First-principles data

Ta2Nb4As3P3 (space group Cm), W substituting for Nb (site 1 of 4), 1 in 12 by r2SCAN+SOC -> average DOS within approximately ±0.4 eV of the Fermi level 0.247 states/eV per atom
hexagonal GaIn<sub>2</sub>Mg<sub>6</sub> (space group P-62m), (10-10) slab, 20.8 Å thick film by PBEsol -> electron work function 3.93 eV
tetragonal Cu<sub>10</sub>ZrHf<sub>5</sub> (space group I4mm) by MACE-MPA-0 (machine-learned potential) -> bulk modulus B<sub>0</sub> 121 GPa
monoclinic RhRuLa<sub>2</sub>Ge<sub>4</sub> (space group Pm) by SCAN+rVV10 -> average DOS within approximately ±0.4 eV of the Fermi level 0.378 states/eV per atom
monoclinic Ni<sub>3</sub>CoTi<sub>8</sub> (space group C2/m) by PBEsol (remark: doubtful: it relaxed to a cell whose proportions differ from the given one's by over 8%) -> formation energy per atom -0.31 eV per atom
tetragonal PdNbTi<sub>2</sub> (space group P4/mmm), neutral Nb antisite on the Ti site, simulation box of 32 atoms by r2SCAN+SOC -> average DOS within approximately ±0.4 eV of the Fermi level 0.913 states/eV per atom
tetragonal In<sub>3</sub>Sc<sub>2</sub>Ca (space group P4/mmm), (101) slab, 13.6 Å thick film by HSE06 -> electron work function 3.50 eV
orthorhombic Cu<sub>2</sub>InTl<sub>3</sub>Cl<sub>4</sub>Br<sub>4</sub> (space group Amm2) by OFR2 (remark: doubtful: it includes the strain energy of another functional's geometry) -> enthalpy of mixing ΔH<sub>mix</sub> from the I4/mmm end members Tl<sub>2</sub>CuCl<sub>2</sub>Br<sub>2</sub> and In<sub>2</sub>CuCl<sub>2</sub>Br<sub>2</sub> -1.914 meV/atom
rhombohedral NiFe<sub>2</sub>Mn (space group R-3m), (11-20) slab, 3.6 Å thick film by PBEsol (remark: doubtful) -> magnetic moment 1.84 μB per atom
BaAgF5 (space group P-1), (010) surface, 13.5 Å film by r2SCAN+D3(BJ)-ATM -> ionization potential 8.29 eV
monoclinic Mn<sub>3</sub>NaO<sub>6</sub> (space group C2/m), F replacing O (site 1 of 2), site fraction 1/18 by PBEsol -> total magnetic moment per cell 25 Bohr magnetons, maximum local spin moment 3.187 Bohr magnetons
orthorhombic TlCs<sub>2</sub>As (space group Amm2) by MACE-MPA-0 (machine-learned potential) -> lowest zone-center optical phonon frequency (negative if imaginary) 35.91 1/cm